The complex formed by aluminum at a substitutional site and aluminum at a substitutional site (Al_C–Al_C) in cubic diamond (C) (charge +1, spin 1/2, about Cs symmetry, nucleus: C with 3 C at 1.50 to 1.53 Å and 1 Al at 1.86 Å, 2.8 Å from the atom with the most spin, mean of 2 alike) was studied in HSE06, where its principal ¹³C hyperfine coupling constant of smallest magnitude equals 8.37 MHz, its intermediate-magnitude principal value of the ¹³C hyperfine tensor equals 8.68 MHz, its largest-magnitude principal value of the ¹³C hyperfine tensor equals 35.2 MHz and its core contribution to A_iso(¹³C) equals -9.62 MHz.

Within r2SCAN, F at the Σ3 (112)[1-10] symmetric tilt grain boundary in fcc Ir (substituting for Ir, 2.76 solute atoms per nm²) is found to have a nearest-neighbour F–Ir spacing (minimum) of 2.09 Å, a q_Bader(F solute) of -0.64 e and an additional expansion perpendicular to the boundary plane vs. the clean boundary of -0.02 Å.

Within r2SCAN, an iron interstitial defect (Fe_i) in zinc-blende AlSb (charge q = 0, 2S = 2) is found to have an interatomic separation r(Fe-Al) for the 4 Al atoms closest to Fe of 2.64 Å, a Fe–Al stretching force constant for the 4 nearest Al neighbors of 1.0 eV/Å², an interatomic separation r(Fe-Sb) for the 6 Sb atoms closest to Fe of 3.11 Å and a Fe–Sb stretching force constant for the 6 nearest Sb neighbors of 0.5 eV/Å².

Within rev-vdW-DF2, an ordered monolayer of the silanetriol C4H12O3Si (O-H* + R-Si(OH)3 → O-Si(OH)2R* + H2O, R = butyl) on hydroxylated wurtzite ZnO(0001), with 5.6 bridging OH per nm² (coverage 3.7 molecules nm⁻², 2 per surface cell) (remark: this kind of calculation missed its lab check; the polar slab has an unscreened field; the silanes aren't cross-linked; protons moved, so the layer isn't quite the equation's product; includes a rearrangement of the surface) is found to have an adlayer thickness from the outermost atom of the uncoated surface to that of the adsorbates, disregarding hydrogen of 5.3 Å.

The etch step *TiCl + HF(g) → *TiCl-F + H (on 1 O) (HF splitting its H-F bond) on chlorinated rutile TiO2(110) (2.6 terminal Cl/nm², 2.6 bridging Cl/nm²) (simulation cell with a 1.15 nm² cross-section parallel to the surface) was studied in HSE06-D3(BJ)//r2SCAN+rVV10 (remark: not checked against measurements; includes the strain of a crowded layer; sensitive to the slab's thickness), where its initial-state adsorption energy E_ads (negative values indicate binding) equals -0.86 eV.

Within HSE06, nitrogen substituting for oxygen near the interface of amorphous Al2O3 on amorphous InGaZnO4 (a-Al2O3 side, 2.6 Å from interface 2, site with 2 Al nearest neighbors) (remark: one site in one model; its depth differs with its charge) is found to have a net spin moment of the cell at charge +1 of 0.00 μ_B, a minimum bond length at the N atom (N–O bond), charge state +1 of 1.570 Å and a net atomic charge on the N atom from IAO population analysis, charge state +1 of -0.70 e.

Within TASK, interstitial oxygen near the interface between amorphous ZrO2 and the underlying amorphous Al2O3 (on the a-Al2O3 side, 5.1 Å from interface 2, bonds: 2 O at charge +2, 3 Al at charge -2) (remark: one site in one model; a metastable level in HSE06; the defect moves or rebonds away from this site; not converged with the cell's size; the same calculation in HSE06 missed its lab check) is found to have an ε(-1/-2) − E_VBM, a-ZrO2 of 1.02 eV.

The band of the rock of CH3 bonded to O (4 modes per cell) at the reacting site after the step O-Hf(OMe)3* + H2O → O-Hf(OH)(OMe)2* + MeOH (earlier: Hf(OMe)4 monomer binds at O-H and loses OMe as MeOH) on α-cristobalite SiO2(101) with a single-silanol density of 4.9 nm⁻² (cell covering 1.6 square nanometres) was studied in r2SCAN+rVV10 (remark: such values missed their lab check in r2SCAN+rVV10; the product may have lower forms), where its intensity-weighted centroid of the harmonic frequencies equals 1181 cm-1 and its ω_harm (D in place of H) equals 914 cm-1.